O vacancy with added H and OH near the interface of nitrided SiO2 on the polar faces of 4H-SiC, 0.9 Å into the amorphous SiO2 from interface 1, the Si face, (0001), of 4H-SiC against nitrided SiO2
functional: r2SCAN meta-GGA
remark: one site in one model; one charge is only metastable; a lower structure may be missing; its rebonding leaves an atom further out short of a bond; the defect moves or rebonds away from this site; the same calculation in HSE06 missed its lab check
thermodynamic transition level ε(+1/0) relative to the 4H-SiC valence band maximum: -0.67 eV